Crystal; Functional; Hf-N bond length in the transition state (breaking bond) [Å]; Magnitude of the imaginary frequency at the transition state in the rigid-slab approximation [cm⁻¹]; Q_ads^TS (Bader, net) [e]; Change in forward activation energy on including zero-point energy [eV]
reaction Hf(CH3)(NH2)Cp2* → Hf(CH3)Cp2* + NH2* on Hf/N-terminated HfN(100); rev-vdW-DF2; 3.13; 199; -0.98; -0.06